{"formula": "CaCuF5", "sg": "C2/c", "xc": "r2SCAN meta-GGA", "maximum sphere-projected spin moment [Bohr magnetons]": 1.19, "energy of the lowest competing magnetic order relative to the lowest altermagnetic order [meV per magnetic atom]": -1.3}
{"formula": "BaNpO2(PO4)·H2O", "sg": "P2_1/c", "xc": "r²SCAN+U", "energy above the ground-state hull [meV/atom]": 0.0, "calculated density [g cm⁻³]": 5.50}